Crystal	Case	Theory	Remark	Result
amorphous Nb2O5 network	reaction Nb-O + H2S → Nb-SH + H-O of one molecule with one Nb-O bond, single typical site: bond length 2.01 Å, Nb under attack with 5 O neighbors, departing O with 2 Nb neighbors and a bond angle of 141°	r²SCAN+rVV10	this method missed its lab check on reaction energies; a learned potential made the glass; the search is unsure in glasses with a metal; the attacked bond doesn't fully break	energy of the product minus that of the free molecule plus the empty glass 0.80 eV
amorphous SiO2 with a surface OH density of 4.1 nm⁻²	band of the antisymmetric Si-O stretch of O bonded to two Si (mixed with the O-C stretch of CH3 bonded to O; one mode per cell) at the reacting site after the step O-H* + Si(nPr)(OMe)3 → O-Si(OMe)3* + C3H8, computational cell 1.5 nm² in area	PBEsol	not checked against measurements; one small patch, and a learned potential made the glass; the product may have lower forms; rough, from few k-points	sum of the two in-plane components of the infrared intensity per cell 120 km/mol